Simulation summary

[vdW-DF-cx] rhombohedral Ge₁₃Si (No. 146), P_Ge defect (site 5 of 5), 1/52 substitution (remark: doubtful: it includes the strain energy of another functional's geometry): substitution energy = 0.38 eV
[HSE06] orthorhombic K₂Ag₂GeSe₄(010) (No. 70), 13.7 Å slab: ionisation energy = 5.72 eV
[MACE-MPA-0 (machine-learned potential)] cubic MgYPdAg (No. 216): formation enthalpy = -0.55 eV per atom
[MS-B86bl] Fe6Co3Pt2Ni (P4mm): mean density of states in a window of roughly ±0.4 eV centred on E_F = 0.655 states/eV per atom, near-E_F spin polarization = -54.11 %, largest on-site spin moment = 3.112 μB